{"compound": "Mn2GaB6", "space_group": "R-3m", "system": "on the lattice of Al2GaB6", "method": "hybrid DFT (HSE06)", "lowest q = 0 optical phonon frequency ν_opt (minus sign if imaginary) [cm-1]": 144.2}